Calculations on the (001) face of ScAgTe2 (space group P-421m, #113) (13.7 Å thick layer) with DFT (PBEsol) yield an ionization potential (IP) of 5.0 eV. Calculations on the (11-20) face of InAl2NAs2 (space group P3m1, #156) (3.9 Å thick layer) with TASK yield an ionization potential (IP) of 5.5 eV. With hybrid DFT (HSE06), we obtain for the (100) face of perovskite GdVO3 (8.4 Å thick layer) (remark: not the ground state) an ionization potential (IP) of 4.4 eV. Calculations on a 2D form of ScI3 (scandium iodide) (space group R-3, #148) (3 layers thick) with HISS yield an ionization potential (IP) of 7.3 eV. Calculations on the (100) face of Al3PAs2 (space group C2, #5) (11.9 Å thick layer) with HISS yield an ionization potential (IP) of 6.2 eV. Calculations on the (010) face of SiGeO4 (space group Cmmm, #65) (9.2 Å thick layer) with HSE06@PBE yield an ionization potential (IP) of 8.9 eV. With DFT (r2SCAN), we obtain for the (100) face of BaNiO2 (space group Cmcm, #63) (5.6 Å thick layer) an ionization potential (IP) of 2.4 eV. Calculations on the (100) surface of SrMgSn (space group Pnma) (8.1 Å film) with SCAN+rVV10 yield an ionization potential (IP) of 4.1 eV. Calculations on a sheet of Hf3S4SeTe (space group Cm) (1 layer) with DFT (LDA) yield an ionization potential (IP) of 5.3 eV. With r2SCAN+rVV10, we obtain for the (001) face of RhTaO4 (space group P2/c, #13) (5.1 Å thick layer) an ionization potential (IP) of 5.9 eV. With DFT (r2SCAN), we obtain for a sheet of SnO2 (space group P-3m1) (2 layers) an ionization potential (IP) of 8.7 eV. As measured, SnO2 (P42/mnm) has an ionisation energy of 7.9 eV. With DFT (r2SCAN), we obtain for the (010) face of Al2B2N3As (space group Cm, #8) (4.0 Å thick layer) (remark: doubtful: a label or description may not fit the structure that was computed) an ionization potential (IP) of 4.5 eV. With HISS, we obtain for a sheet of H2P2ZrO6 (space group P-3) (1 layer) an ionization potential (IP) of 8.7 eV. Calculations on a 2D form of MoSTe (space group Imm2, #44) (2 layers thick) with rev-vdW-DF2 yield an ionization potential (IP) of 5.2 eV. With DFT (r2SCAN), we obtain for the (110) face of Rb2PtH6 (space group Fm-3m, #225) (6.0 Å thick layer) an ionization potential (IP) of 5.6 eV. Calculations on the (11-20) face of ZnMoF6 (space group R-3, #148) (10.4 Å thick layer) with hybrid DFT (HSE06) yield an ionization potential (IP) of 7.3 eV. Calculations on the (110) surface of KTaN2 (space group I-42d) (4.1 Å film) with SCAN+rVV10 yield an ionization potential (IP) of 3.8 eV. Calculations on a 2D form of HfSe2 (hafnium diselenide) (space group R-3m, #166) (layer count 1) with SCAN yield an ionization potential (IP) of 5.8 eV. Calculations on the (010) face of Rb2BaSn2Se4 (space group C2/m, #12) (8.5 Å thick layer) with HSE12 yield an ionization potential (IP) of 4.3 eV. Calculations on a 2D form of BaPb2C2O6F2 (space group R-3m, #166) (layer count 1) with r2SCAN+rVV10 yield an ionization potential (IP) of 5.6 eV. With sX-LDA, we obtain for a 2D form of SbAsTe3 (space group Pnma, #62) (3 layers thick) an ionization potential (IP) of 5.1 eV. Calculations on the (10-11) face of AlP3 (space group R-3m, #166) (10.2 Å thick layer) with DFT (PBEsol) yield an ionization potential (IP) of 4.6 eV. Calculations on a 2D form of CuP2BiSe6 (space group R-3, #148) (2 layers thick) with r2SCAN+D3(BJ) yield an ionization potential (IP) of 5.6 eV. With LDA+U, we obtain for the (010) face of Cu2O3 (copper(III) oxide) (space group Fdd2, #43) (11.9 Å thick layer) an ionization potential (IP) of 7.2 eV. With DFT (LDA), we obtain for a 2D form of Mo5Se8Te2 (space group Cm, #8) (2 layers thick) an ionization potential (IP) of 5.1 eV. With DFT (r2SCAN), we obtain for a (010)-oriented film of MgCdZn3Te5 (thickness ≈ 9 Å, indices referred to the ordered cell, O substituted for the outermost Te) an ionization potential (IP) of 5.4 eV. Calculations on the (100) face of CaAlSiN3 (CASN) (space group P21, #4) (4.9 Å thick layer) with DFT (LDA) yield an ionization potential (IP) of 3.6 eV. With r2SCAN+D3(BJ), we obtain for the (100) surface of Ga5P4Sb (space group I-4) (17.6 Å film) an ionization potential (IP) of 4.9 eV. Calculations on the (101) face of Ag2HgBr4 (silver tetrabromomercurate) (space group I-42m, #121) (5.4 Å thick layer) with TASK yield an ionization potential (IP) of 6.7 eV. Calculations on the (100) surface of Al2S3 (space group C2/m) (14.9 Å film) with rev-vdW-DF2 yield an ionization potential (IP) of 6.3 eV. With HISS, we obtain for the (10-10) face of YAgSe2 (space group P-3m1, #164) (13.9 Å thick layer) an ionization potential (IP) of 6.1 eV. With HSE12, we obtain for a 2D form of HfTe2 (hafnium ditelluride) (space group R-3m, #166) (layer count 1) an ionization potential (IP) of 5.0 eV.